We ran GGA-PBEsol on ordered InP0.75As0.25 [Amm2, No. 38] and found that its lattice constant a is 4.196 Å, its b-axis length is 8.390 Å, its unit-cell parameter c is 11.85 Å, its D_calc is 4.992 g/cc and its average nearest-neighbor distance is 2.556 Å.
When TiVO4 [I-4m2, No. 119] is calculated with GGA-PBE, the lattice constant a is 3.771 Å, the unit-cell parameter c is 9.576 Å, the D_calc is 3.970 g/cc, the average nearest-neighbor distance is 1.929 Å, the d_min(O–first shell) is 1.922 Å and the maximum distance from O to its first-shell neighbors is 2.024 Å.
We ran r²SCAN on ordered Sc0.6Al0.4N [C2/m, No. 12] ((100) plane strained biaxially by -1.5%) and found that its lattice constant a is 10.18 Å, its b-axis length is 3.034 Å, its unit-cell parameter c is 7.415 Å, its D_calc is 4.287 g/cc, its average nearest-neighbor distance is 2.098 Å and its d_min(N–first shell) is 2.058 Å.
When WRuIr2O8 [Cmmm, No. 65] ((100) plane strained biaxially by -1%) is calculated with GGA-PBE, the lattice constant a is 6.538 Å, the b-axis length is 6.575 Å, the unit-cell parameter c is 6.127 Å, the D_calc is 10.05 g/cc, the average nearest-neighbor distance is 1.958 Å and the d_min(Ir–first shell) is 1.991 Å.
We ran r²SCAN on La2ScAlO6 [I4/m, No. 87] ((001) plane strained biaxially by +3%) and found that its lattice constant a is 5.690 Å, its unit-cell parameter c is 7.744 Å, its D_calc is 5.905 g/cc, its average nearest-neighbor distance is 2.048 Å, its d_min(La–first shell) is 2.491 Å and its maximum distance from La to its first-shell neighbors is 2.846 Å.
We ran GGA-PBE on Ag4In [Ccce, No. 68] and found that its lattice constant a is 5.799 Å, its b-axis length is 14.72 Å, its unit-cell parameter c is 4.949 Å, its D_calc is 8.587 g/cc and its average nearest-neighbor distance is 2.832 Å.
When GdCo3Ge2 [P-62m, No. 189] is calculated with PBE+U, the lattice constant a is 8.795 Å and the unit-cell parameter c is 4.040 Å.
Experimentally, unstrained ZnS (wurtzite 2H, P63mc) has a density of 4.09 g/cm³ (X-ray density). Experimentally, unstrained ZnS (wurtzite, P63mc) has a = 3.822, c = 6.26 Å (300 K). When wurtzite ZnS ((0001) plane strained biaxially by -0.8%) is calculated with GGA-PBEsol, the lattice constant a is 3.753 Å, the unit-cell parameter c is 6.244 Å, the D_calc is 4.249 g/cc, the average nearest-neighbor distance is 2.311 Å, the d_min(S–first shell) is 2.311 Å and the maximum distance from S to its first-shell neighbors is 2.320 Å.
We ran LDA on Ba2TiSnO6 [P4/mmm, No. 123] and found that its lattice constant a is 4.033 Å, its unit-cell parameter c is 8.032 Å, its D_calc is 6.828 g/cc, its average nearest-neighbor distance is 2.148 Å, its d_min(Ti–first shell) is 1.932 Å and its maximum distance from Ti to its first-shell neighbors is 2.017 Å.
When CdAl2S4 (defect chalcopyrite, I-4) at ambient pressure is measured, a = 5.564, c = 10.32 Å (298 K). When CdAl2S4 (thiogallate, I-4) at ambient pressure is measured, the density is 3.06 g/cm³. When thiogallate-type CdAl2S4 (at p = 6 GPa) is calculated with GGA-PBEsol, the lattice constant a is 5.299 Å, the unit-cell parameter c is 9.830 Å, the D_calc is 3.544 g/cc, the average nearest-neighbor distance is 2.261 Å, the d_min(S–first shell) is 2.226 Å and the maximum distance from S to its first-shell neighbors is 2.464 Å.
We ran PBE+D3(BJ) on Be3CS [P3m1] (-3.6% biaxial strain in the (0001) plane) and found that its lattice constant a is 3.010 Å, its unit-cell parameter c is 5.900 Å, its D_calc is 2.550 g/cc, its average nearest-neighbor distance is 1.864 Å, its d_min(Be–first shell) is 1.820 Å and its strain perpendicular to the (0001) plane is -1.796 %.
In the lab, NbN (Fm-3m) shows a = 4.42 Å (rock salt) and a density of 8.4 g/cm³ (fcc, 298 K). When NbN [Fm-3m, No. 225] is calculated with r²SCAN, the lattice constant a is 4.411 Å, the D_calc is 8.273 g/cc, the average nearest-neighbor distance is 2.206 Å and the shortest interatomic distance involving Nb is 2.206 Å.